Calculated properties

## Na2HfTeO6 (R-3)
DFT (r2SCAN) results
m_e*: 0.52 mₑ

## Al1 Mg2 O8 Sc3 (#166)
r²SCAN+D3(BJ) results
m_e*: 1.06 mₑ

## KLiSeO4 (F-43m)
DFT (r2SCAN) results
m_e*: 0.65 mₑ

## K1 Rb3 S4 Tl4 (#156)
DFT (LDA) results
m_e*: 0.28 mₑ

## Ag2 Na1 Rb1 Te2 (#164)
DFT (r2SCAN) results
m_e*: 0.11 mₑ

## Rb2PdF6 (P-3m1)
hybrid DFT (HSE06) results
remark: doubtful
m_e*: 3.79 mₑ

## ScCa2BiO6 (R3)
DFT (LDA) results
m_e*: 0.94 mₑ

## Cd1 Cs2 S2 (#72)
DFT-PBEsol results
m_e*: 0.29 mₑ

## Nb2W2O11 (R-3m)
DFT-PBEsol results
m_e*: 0.64 mₑ

## La1 Nb1 O8 Si2 (#119)
DFT (r2SCAN) results
remark: doubtful
m_e*: 5.95 mₑ

## K2Mg2PSb (P4mm)
TPSS results
m_e*: 0.22 mₑ

## Ir1 Li1 S2 (#164)
DFT-PBEsol results
remark: doubtful
m_e*: 0.42 mₑ

## F3 K3 O3 W1 (#146)
DFT-PBEsol results
m_e*: 2.66 mₑ

## Ga2 O5 Pb2 (#46)
DFT-PBEsol results
m_e*: 0.29 mₑ

## F6 Fe1 Rb1 (#166)
MGGAC results
remark: doubtful
m_e*: 8.04 mₑ

## In4AlAsP4 (R3m)
DFT-PBEsol results
m_e*: 0.05 mₑ